| Crystal | System | Theory | Remark | E_a for permeation (highest transition state on the easiest route through the glass vs. the free gas) [eV] | Activation energy for diffusion, from the most stable site to the top of the easiest path through the glass [eV] |
|---|---|---|---|---|---|
| amorphous silicon oxycarbide with 9% C and no H (modelled as Si42C10O64) | one CO2 molecule, at one cell's bottleneck, in a ring of 10 Si, 1 C and 9 O atoms, centred 2.43 Å from the nearest atom of the undisturbed glass, closest contact C to O 2.52 Å | rev-vdW-DF2 on r2SCAN+rVV10 geometries | not checked against measurements; the glass is a bond-switching model; for the intact gas, which may also react with the glass | 0.55 | 1.01 |
| organosilicate glass (SiCOH) with CH2 as a quarter of its bridges (modelled as Si32C16O48H32) | one HCl molecule, at one cell's bottleneck, in a ring of 9 Si, 3 C and 6 O atoms, centred 0.81 Å from the nearest atom of the undisturbed glass, closest contact H to O 1.61 Å | r2SCAN on r2SCAN+rVV10 geometries | not checked against measurements; the glass is a bond-switching model; the top is approximate, as no saddle converged | 1.32 | 1.56 |
| organosilicate glass (SiCOH) with one methyl group to three Si (modelled as Si30C10O55H30) | one CO molecule, at one cell's bottleneck, centred 0.71 Å from the nearest atom of the undisturbed glass, closest contact C to H 2.41 Å | PBE0-D3(BJ) on r2SCAN+rVV10 geometries | not checked against measurements; the glass is a bond-switching model; the gas only turns or shifts at the saddle; a lower path may be missing | 0.50 | 0.77 |
| SiO2 (amorphous, low density) | one He atom, at the bottleneck of one simulation cell, centered 3.31 Å from the nearest atom of the unperturbed glass, shortest guest–host contact He···O 3.30 Å | r2SCAN on r2SCAN+rVV10 geometries | not checked against measurements; the glass is a bond-switching model; the top is approximate, as no saddle converged | 0.00 | 0.00 |